Computed values

formula  system  method  remark  result
amorphous HfO2 with 6.7 OH per nm²  tetrakis(dimethylamido)hafnium adsorbed on a full inhibitor layer of butyltrihydroxysilane (bound by Si(nBu)(OH)3 + OH* → SiC4H11O3* + H2O; 4.2 per nm²), 1.19 nm² cell, gas at 10 Pa  transition-state theory on ωB97M-V//r2SCAN+rVV10  not checked against measurements; one patch of a glass that a learned potential made; the reference layer relaxed to a lower form; with estimated vibrations  common logarithm of the fraction of sites occupied by the intact molecule at equilibrium at 250 °C, disregarding reactions -8.1
methylated a-SiO₂ slab modeling SiOCH, bearing 2.8 Si-CH₃ groups and 1.4 OH groups per nm²  reaction O-H* + Ni(dmap)2 → O-Ni(dmap)* + Hdmap (Ni(dmap)2 = bis(1-dimethylamino-2-propoxo)nickel) at a full inhibitor layer of (dimethylamino)trimethylsilane (bound by SiMe3(NMe2) + H* → SiC3H9* + C2H7N; 0.7 per nm²), supercell area 1.45 nm², p_gas = 10 Pa  transition-state theory on HSE06-D3(BJ)//r2SCAN+rVV10  not checked against measurements; an unconfirmed saddle; one patch of a glass that a learned potential made; the slab may have a lower form; with estimated vibrations  Arrhenius activation energy referenced to the adsorbed state at 250 °C 0.44 eV; decadic logarithm of the rate coefficient in s⁻¹ for reaction out of the adsorbed state at 250 °C 10.0; log10 of the reactive sticking coefficient at 250 °C -3.1
bare Cu(111)  reaction HfCl4 → HfCl3* + Cl* at a full inhibitor layer of 1,2-ethanedithiol (bound by ethanedithiol → C2H5S2* + ½ H2; 6.1 per nm²), less one molecule per cell,, 1.48 nm² cell  optB88-vdW//r2SCAN+rVV10  not checked against measurements; a surface atom is drawn up, over an unknown barrier; an unconfirmed saddle; the reference layer relaxed to a lower form  apparent activation energy relative to the separated reactants 0.54 eV; activation barrier from the adsorbed state 1.81 eV; ΔETS = ETS(with inhibitor) − ETS(without inhibitor), best site on each surface 1.24 eV
bare Ru(0001)  reaction Ru(tmm)(CO)3 → Ru(tmm)(CO)2* + CO* (Ru(tmm)(CO)3 = tricarbonyl(trimethylenemethane)ruthenium) at a full inhibitor layer of 1-octanethiol (bound by OctSH → C8H17S* + ½ H2; 5.7 per nm²), 1.57 nm² cell, gas at 10 Pa  transition-state theory on r2SCAN+rVV10  not checked against measurements; a higher saddle may lie on the way; an unconfirmed saddle; the inhibitors move aside, over an unknown barrier; with estimated vibrations  Arrhenius activation energy referenced to the adsorbed state at 250 °C 2.27 eV; log10 of the prefactor of the reaction from the adsorbed state in s⁻¹ at 250 °C 12.5; decadic logarithm of the rate coefficient in s⁻¹ for reaction out of the adsorbed state at 250 °C -9.5; log10 of the reverse rate constant in s⁻¹ at 250 °C 9.4; log₁₀ of the forward reaction rate per surface site (s⁻¹) at 250 °C, back reaction ignored -20.9
TiN (100), bare  reaction 2 PC4H10O3* → PC4H10O2* + PC4H9O3* + HO* at a full inhibitor layer of butylphosphonic acid (bound by BuPO3H2 → PC4H10O3* + ½ H2; 5.6 per nm²), supercell area of 1.78 nm²  transition-state theory on rev-vdW-DF2//r2SCAN+rVV10  r2SCAN+rVV10 missed its lab check on layers' densities and losses; other bonds change too; the products may lie far above their lowest places; with estimated vibrations  log10 of the reverse rate constant in s⁻¹ at 250 °C 12.1
pristine W(110)  reaction SiH2(NEt2)2 → SiH(NEt2)2* + H* (SiH2(NEt2)2 = bis(diethylamino)silane) at a full inhibitor layer of aniline (bound by aniline → C6H6N* + ½ H2; 2.7 per nm²), less one molecule per cell,, supercell area of 1.48 nm²  r2SCAN+rVV10  an unconfirmed saddle  r‡(Si–H) for the reacting atoms 2.10 Å; r‡(Si–W) for the reacting atoms 2.51 Å; r‡(H–W) for the reacting atoms 1.78 Å
amorphous Al₂O₃ with 7.2 OH nm⁻² after the reaction O-H* + MoOF₄ → O-MoOF₃* + HF  reaction MoOF3* + H2 → MoHF3(OH)*, supercell area 1.11 nm², p_gas = 10 Pa  transition-state theory on r2SCAN+rVV10  not checked against measurements; a lower path may exist; one patch of a glass that a learned potential made; the product can fall back, so it assumes a further step that takes 1 s; the slab has a lower form; with estimated vibrations  log10(r_net / s⁻¹) per site at 150 °C, competing reactions neglected -23.6; log10(r_net / s⁻¹) per site at 250 °C, competing reactions neglected -21.3; log10(r_net / s⁻¹) per site at 350 °C, competing reactions neglected -19.8; log10(r_net / s⁻¹) per site at 450 °C, competing reactions neglected -18.7
clean C54-TiSi₂(001) surface  reaction [C2H5O]* + MoCl5 → Cl* + [C2H5O]MoCl4* at a full inhibitor layer of ethanol (bound by EtOH → C2H5O* + H*; 5.1 per nm²), less one molecule per cell,, supercell area of 1.57 nm²  r2SCAN+rVV10  not checked against measurements; from a constrained structure, not a true saddle; the slab has a lower form  apparent activation energy relative to the separated reactants -1.54 eV; activation barrier from the adsorbed state 1.11 eV
silicon (100) surface, 2×1 dimer reconstruction, with one hydrogen atom on each dimer atom  reaction Si-H* + Hf(OiPr)4 → Si-OiPr* + HfH(OiPr)3 (Hf(OiPr)4 = tetraisopropoxohafnium), supercell area 2.36 nm², p_gas = 10 Pa  transition-state theory on HSE06-D3(BJ)//r2SCAN+rVV10  not checked against measurements  Ea for desorption of the gaseous product (Arrhenius, 250 °C) 1.17 eV; common logarithm of k_des in s⁻¹ for the volatile product at 250 °C 8.4
bare Si-Co-Si-terminated CoSi₂(111) surface  reaction Ru(tmm)(CO)3 → Ru(tmm)(CO)2* + CO* (Ru(tmm)(CO)3 = tricarbonyl(trimethylenemethane)ruthenium) at a full inhibitor layer of aniline (bound by aniline → C6H6N* + H*; 3.6 per nm²), supercell area of 1.10 nm²  r2SCAN+rVV10  not checked against measurements; a structure isn't fully relaxed; from a constrained structure, not a true saddle; the true top may be higher  apparent activation energy relative to the separated reactants 1.40 eV; activation barrier from the adsorbed state 2.02 eV; ΔETS = ETS(with inhibitor) − ETS(without inhibitor), best site on each surface 3.39 eV
OH-covered wurtzite CoO(0001) (5.7 bridging OH/nm²) as a model for the native oxide on Co  tricarbonyl(trimethylenemethane)ruthenium adsorbed on a full inhibitor layer of aniline (bound by aniline + OH* → C6H6N* + H2O; 3.6 per nm²), less one molecule per cell,, supercell area of 1.40 nm²  transition-state theory on r2SCAN+rVV10  not checked against measurements; with estimated vibrations  Arrhenius desorption activation energy of the intact molecule at 250 °C 0.58 eV; log10 of the pre-exponential factor for molecular desorption in s⁻¹ at 250 °C 17.6; log10(k_des/s⁻¹) for molecular desorption at 150 °C 10.7; log10(k_des/s⁻¹) for molecular desorption at 250 °C 12.0; log10(k_des/s⁻¹) for molecular desorption at 350 °C 12.9
β-Si₃N₄(0001) surface with OH and NH densities of 6.0 and 6.0 nm⁻², respectively  reaction O-H* + Ru(C6H6)(chd) → O-Ru(chd)(C6H6·H)* (Ru(C6H6)(chd) = (benzene)(1,3-cyclohexadiene)ruthenium), supercell area of 1.50 nm²  r2SCAN+rVV10  the slab has a lower form  qB(reacting O, TS) from Bader charge analysis -1.57 e; qB(reacting H, TS) from Bader charge analysis 0.18 e; qB(reacting Ru, TS) from Bader charge analysis 0.78 e; qB(reacting C, TS) from Bader charge analysis -0.07 e